First-principles data

formula & case & functional & remark & result \\
\hline
loss of one Cl atom from adsorbed MoO₂Cl₂ to the Mo(110) surface, leaving MoO₂Cl* and Cl*, at a zinc precoverage of 14.3 atoms per nm² & in-plane cell area 1.12 nm² & harmonic transition-state theory on r2SCAN+rVV10//rev-vdW-DF2 & the same calculation in rev-vdW-DF2 missed its lab check on clean surfaces' barriers; may be too fast, as any rise to the separated fragments isn't counted & log10 of the forward rate constant in s⁻¹ (200 °C) 10.9; log10 of the forward rate constant in s⁻¹ (300 °C) 11.2; log10 of the forward rate constant in s⁻¹ (400 °C) 11.5; log10 of the reaction probability per collision from the gas (300 °C) 0.0 \\
SiH₃N(CH₃)₂* → N(CH₃)₂* + SiH₃* on Si-terminated C54-TiSi₂(111) & - & harmonic transition-state theory on RPBE//rev-vdW-DF2 & only an estimate, as no saddle converged & log10 of the forward rate constant in s⁻¹ (200 °C) 8.8; log10 of the forward rate constant in s⁻¹ (300 °C) 9.5; log10 of the forward rate constant in s⁻¹ (400 °C) 9.9; log10 of the backward rate constant in s⁻¹ (300 °C, per site at unit coverages) 9.5; log10 of the reaction probability per collision from the gas (300 °C) -8.9 \\
dissociation of adsorbed AlCl₃ into adsorbed AlCl₂ and Cl on Al/Ni-terminated NiAl(110) with 12.8 preadsorbed Al atoms per nm² & in-plane cell area 0.94 nm² & harmonic transition-state theory on rev-vdW-DF2 & this method missed its lab check on clean surfaces' barriers; the barrier may be too high, as the path starts above the reactants' lowest state; the surface itself rearranges; may be too fast, as any rise to the separated fragments isn't counted & log10 of the forward rate constant in s⁻¹ (200 °C) 7.5; log10 of the forward rate constant in s⁻¹ (300 °C) 8.5; log10 of the forward rate constant in s⁻¹ (400 °C) 9.1; log10 of the reaction probability per collision from the gas (300 °C) 0.0 \\
*Al(CH₃)Cl → *Al(CH₃) + *Cl on theta-CuAl₂(001) (Al-terminated) & - & harmonic transition-state theory on RPBE//rev-vdW-DF2 & - & log10 of the forward rate constant in s⁻¹ (200 °C) 9.3; log10 of the forward rate constant in s⁻¹ (300 °C) 9.9; log10 of the forward rate constant in s⁻¹ (400 °C) 10.4; log10 of the backward rate constant in s⁻¹ (300 °C, per site at unit coverages) 10.6 \\
the reaction CH2NCH2* + O* → CH2NCH* + OH* on Cu(111) & - & harmonic transition-state theory on optB88-vdW//rev-vdW-DF2 & the same calculation in rev-vdW-DF2 missed its lab check on barriers & log10 of the forward rate constant in s⁻¹ (200 °C, per site at unit coverages) 3.3; log10 of the forward rate constant in s⁻¹ (300 °C, per site at unit coverages) 5.0; log10 of the forward rate constant in s⁻¹ (400 °C, per site at unit coverages) 6.2; log10 of the backward rate constant in s⁻¹ (300 °C, per site at unit coverages) 5.1 \\
elementary step BH₂OC(CH₃)(CHC(CH₃)(O))* → BHOC(CH₃)(CHC(CH₃)(O))* + H* over the Rh(211) slab & - & harmonic transition-state theory on r2SCAN+rVV10//rev-vdW-DF2 & the same calculation in rev-vdW-DF2 missed its lab check on barriers; the slab's lower magnetic state isn't used & log10 of the forward rate constant in s⁻¹ (200 °C) 10.4; log10 of the forward rate constant in s⁻¹ (300 °C) 10.9; log10 of the forward rate constant in s⁻¹ (400 °C) 11.2; log10 of the reaction probability per collision from the gas (300 °C) 0.0 \\
Ru(0001): cyclo[CH₂CH₂CH₂CH₂CH₂CH₂]* → cyclo[CH₂CH₂CH₂CH₂CH₂CH]* + H* & - & harmonic transition-state theory on RPBE//rev-vdW-DF2 & the reactant is unbound in this method, so this means little & log10 of the forward rate constant in s⁻¹ (200 °C) 3.5; log10 of the forward rate constant in s⁻¹ (300 °C) 5.1; log10 of the forward rate constant in s⁻¹ (400 °C) 6.2 \\
C₂H₆* → 2 CH₃* on Si-terminated NbSi₂(101̄2) & - & harmonic transition-state theory on optB88-vdW//rev-vdW-DF2 & the same calculation in rev-vdW-DF2 missed its lab check on barriers & log10 of the forward rate constant in s⁻¹ (200 °C) -11.9; log10 of the forward rate constant in s⁻¹ (300 °C) -7.7; log10 of the forward rate constant in s⁻¹ (400 °C) -4.7; log10 of the backward rate constant in s⁻¹ (300 °C, per site at unit coverages) -11.1; log10 of the reaction probability per collision from the gas (300 °C) -19.2 \\